First-principles data

ZnInGaO4 in R3m, K incorporated on the In sublattice, ordered model, charge -2, no free-carrier scattering, 1e20 defects/cm³; PBEsol (partly with r2SCAN force constants) + T-matrix and Boltzmann transport (remark: the same calculation in r2SCAN missed its lab check on dopants that give free carriers; the defect's scattering is probably a little low; the real, disordered material conducts heat much less well); mean phonon-defect scattering rate at 0.5 THz (force-constant perturbation only): 0.032 ns⁻¹; mean phonon-defect scattering rate at 1 THz (force-constant perturbation only): 0.57 ns⁻¹; mean phonon-defect scattering rate at 1.5 THz (force-constant perturbation only): 45 ns⁻¹; mean phonon-defect scattering rate at 2 THz (force-constant perturbation only): 8.5 ns⁻¹; mean phonon-defect scattering rate at 3 THz (force-constant perturbation only): 68 ns⁻¹; mean phonon-defect scattering rate at 4 THz (force-constant perturbation only): 69 ns⁻¹